Computed values

r²SCAN run on tetragonal LaMoAsH [P4/nmm] finished: density ρ = 7.21 g/cc, atomization energy per atom = 4.45 eV atom⁻¹, density of states at the Fermi level = 0.487 per eV per atom
r²SCAN run on tetragonal Ba2SmCu3O6 [P4/mmm] finished: density ρ = 6.61 g/cc, energy above the convex hull of competing phases = -22 meV per atom
GGA-PBE run on cubic NaAlH4 (sodium alanate) [P-43m] finished: density ρ = 1.03 g/cc, energy above the convex hull of competing phases = 49 meV per atom, atomization energy per atom = 2.35 eV atom⁻¹ [experimental value: NaAlH4 (tetragonal, I41/a): density 1.28 g/cm³]
r²SCAN run on monoclinic La2MgTcO6 [P21/c] finished: density ρ = 6.58 g/cc, energy above the convex hull of competing phases = 37 meV per atom, atomization energy per atom = 6.31 eV atom⁻¹
r²SCAN run on half-Heusler ScNiSb [F-43m] finished: density ρ = 6.67 g/cc, atomization energy per atom = 4.73 eV atom⁻¹
r2SCAN+rVV10 run on tetragonal Ag3AsS4 (silver thioarsenate) [I-42m] finished: density ρ = 4.89 g/cc, atomization energy per atom = 3.23 eV atom⁻¹
r²SCAN run on orthorhombic tungsten diphosphide finished: density ρ = 9.20 g/cc, atomization energy per atom = 5.32 eV atom⁻¹, density of states at the Fermi level = 0.18 per eV per atom [experimental value: density 9.17 g/cm³ (MoP2 type)]
r²SCAN run on monoclinic WGeP [C2/m] finished: density ρ = 10.13 g/cc, energy above the convex hull of competing phases = 124 meV per atom, atomization energy per atom = 5.24 eV atom⁻¹, density of states at the Fermi level = 0.10 per eV per atom
r²SCAN run on rhombohedral Li7NbO6 [R3] finished: density ρ = 3.08 g/cc, energy above the convex hull of competing phases = 39 meV per atom, atomization energy per atom = 4.79 eV atom⁻¹
r2SCAN+rVV10 run on monoclinic KCuPdSe5 [P21/m] finished: density ρ = 5.20 g/cc, energy above the convex hull of competing phases = -14 meV per atom, atomization energy per atom = 3.37 eV atom⁻¹
r2SCAN+rVV10 run on tetragonal Cs2HgPdCl6 [P4/mmm] finished: density ρ = 4.80 g/cc, energy above the convex hull of competing phases = 23 meV per atom, atomization energy per atom = 2.92 eV atom⁻¹
r2SCAN+rVV10 run on rock-salt strontium telluride finished: density ρ = 4.83 g/cc, atomization energy per atom = 4.26 eV atom⁻¹ [experimental value: density 4.83 g/cm³ (rock-salt), cohesive energy 660 kJ/mol (heats of formation)]
r²SCAN run on rhombohedral Tl6TeO12 [R-3] finished: density ρ = 9.91 g/cc, energy above the convex hull of competing phases = -26 meV per atom, atomization energy per atom = 3.46 eV atom⁻¹
r2SCAN+rVV10 run on orthorhombic PbB2O3F2 [Iba2] finished: density ρ = 6.20 g/cc, energy above the convex hull of competing phases = 31 meV per atom, atomization energy per atom = 5.86 eV atom⁻¹
r2SCAN+rVV10 run on orthorhombic CsNaBe2O3 [Amm2] finished: density ρ = 2.94 g/cc, atomization energy per atom = 4.86 eV atom⁻¹
GGA-PBEsol run on rock-salt lanthanum monotelluride finished: density ρ = 6.78 g/cc, density of states at the Fermi level = 0.72 per eV per atom [experimental value: density 6.68 g/cm³ (cubic, theoretical density)]
GGA-PBE run on tetragonal TaAs (tantalum arsenide) [I41md] finished: density ρ = 12.08 g/cc, energy above the convex hull of competing phases = -35 meV per atom, atomization energy per atom = 6.10 eV atom⁻¹, density of states at the Fermi level = 0.05 per eV per atom
GGA-PBE run on tetragonal Ta2NiB2 [P4/mbm] finished: density ρ = 13.01 g/cc, energy above the convex hull of competing phases = 58 meV per atom, atomization energy per atom = 7.35 eV atom⁻¹, density of states at the Fermi level = 0.52 per eV per atom
r²SCAN run on cubic GdScAl6 [Fm-3m] finished: density ρ = 4.16 g/cc, atomization energy per atom = 4.13 eV atom⁻¹, density of states at the Fermi level = 0.272 per eV per atom
r2SCAN+rVV10 run on ReS2Br8 [C2/m] finished: density ρ = 4.54 g/cc, atomization energy per atom = 2.49 eV atom⁻¹
r2SCAN+rVV10 run on LaMgSnBr [P-3m1] finished: density ρ = 4.72 g/cc, energy above the convex hull of competing phases = 44 meV per atom, atomization energy per atom = 3.91 eV atom⁻¹
r2SCAN+rVV10 run on orthorhombic Rb3LaSb2 [Ibam] finished: density ρ = 3.67 g/cc, energy above the convex hull of competing phases = 73 meV per atom, atomization energy per atom = 2.83 eV atom⁻¹
GGA-PBE run on spinel ZnCr2Se4 finished: density ρ = 5.43 g/cc, energy above the convex hull of competing phases = -11 meV per atom, atomization energy per atom = 3.42 eV atom⁻¹ [experimental value: density 5.49 g/cm³ (spinel, pycnometric)]
GGA-PBE run on rhombohedral Sc2Mo4Al3B6 [R-3m] finished: density ρ = 5.51 g/cc, energy above the convex hull of competing phases = -30 meV per atom, atomization energy per atom = 6.02 eV atom⁻¹, density of states at the Fermi level = 0.54 per eV per atom